Calculated properties

| formula | case | method | min. P-Cu interatomic distance, d_min [angstrom] | Bader charge qB of the P impurity [e] | segregation-induced normal expansion of the grain boundary, relative to the undecorated boundary [angstrom] |
|---|---|---|---|---|---|
| fcc Cu Σ13 (510)[001] symmetric tilt GB with P at the boundary | substitutional at Cu site, 3.07 solute atoms/nm² | r2SCAN | 2.27 | -0.53 | -0.03 |